DFT results

## TaVTi4Ga2 (space group I4/mmm), +1% biaxial strain in the (001) plane
SevenNet-l3i5 (machine-learned potential) results
remark: doubtful: it relaxed to a cell whose proportions differ from the given one's by over 8%
lowest optical phonon at the zone centre (negative if imaginary): -33.49 cm⁻¹

## CrZnAl₂ (space group I4̄m2), on the lattice of WZnAl2
r2SCAN results
lowest optical phonon at the zone centre (negative if imaginary): 168.3 cm⁻¹

## YBi3O4Se2 (space group Amm2), -1% biaxial strain in the (001) plane
r2SCAN results
lowest optical phonon at the zone centre (negative if imaginary): 62.24 cm⁻¹
mean electronic relative permittivity: 8.944
long-wavelength refractive index (mean over directions): 2.991

## RbYS₂ (space group R3̄m)
r2SCAN results
lowest optical phonon at the zone centre (negative if imaginary): 77.78 cm⁻¹
mean electronic relative permittivity: 4.409
long-wavelength refractive index (mean over directions): 2.100
birefringence (extraordinary less ordinary index): -0.206

## Ni₂Co₃Pd (space group P6̄m2), -1% biaxial strain in the (11-20) plane
PET-OMat-S (machine-learned potential) results
lowest optical phonon at the zone centre (negative if imaginary): 70.71 cm⁻¹

## MgCd₃SeTe₃ (space group R3m)
SevenNet-0 (machine-learned potential) results
lowest optical phonon at the zone centre (negative if imaginary): 24.68 cm⁻¹

## LaScCu2 (space group P4/mmm)
PET-OMat-S (machine-learned potential) results
lowest optical phonon at the zone centre (negative if imaginary): 72.32 cm⁻¹

## CsLiCu₂Br₄ (space group I222)
r2SCAN results
lowest optical phonon at the zone centre (negative if imaginary): 14.03 cm⁻¹
mean electronic relative permittivity: 3.016
long-wavelength refractive index (mean over directions): 1.737

## Ru₃Zn (space group P4/mmm), on the lattice of Co3Zn
PBEsol results
lowest optical phonon at the zone centre (negative if imaginary): 201.1 cm⁻¹

## Ti₄Ga₃ (space group P6/mmm)
PET-MAD-S 1.6 (machine-learned potential) results
lowest optical phonon at the zone centre (negative if imaginary): 130.6 cm⁻¹

## PbCu2SiSe2Te2 (space group C2)
r2SCAN results
lowest optical phonon at the zone centre (negative if imaginary): -29.42 cm⁻¹

## HgZnTe2 (space group I-42d)
HISS results
lowest optical phonon at the zone centre (negative if imaginary): 33.89 cm⁻¹

## MgWS₄ (space group P2/c), -1.5% biaxial strain in the (100) plane
PBEsol results
lowest optical phonon at the zone centre (negative if imaginary): 46.44 cm⁻¹

## Cd₂Zn₂S₃Se (space group R3m)
PBEsol results
lowest optical phonon at the zone centre (negative if imaginary): 35.04 cm⁻¹

## Hf₂Ge (space group I4/mcm), +0.5% uniaxial strain along [110]
PET-MAD-S 1.6 (machine-learned potential) results
lowest optical phonon at the zone centre (negative if imaginary): 82.34 cm⁻¹

## Ta₃In (space group P4/mmm)
optB88-vdW results
lowest optical phonon at the zone centre (negative if imaginary): 104.4 cm⁻¹